Computed values

DFT-r2SCAN run on MoAsTe2 (P-3m1) finished: splitting between the top two valence bands at the VBM = 0.34 eV, minimum energy separation to the next conduction band for states near the CBM = 0.00 eV, closest approach in energy of the top valence band to the next lower band around the VBM = 0.31 eV, ⟨mh*⟩ parallel to the layers (r²SCAN) = 1.45 m_0